Q: What does DFT-PBEsol give for the point defect B$_{C}$ (next to 4 Nb and 2 Ta) in tetragonal C3 Nb1 Ta2 (space group I4/mmm) (1 out of 15)?
A: The substitutional energy is 0.1 eV.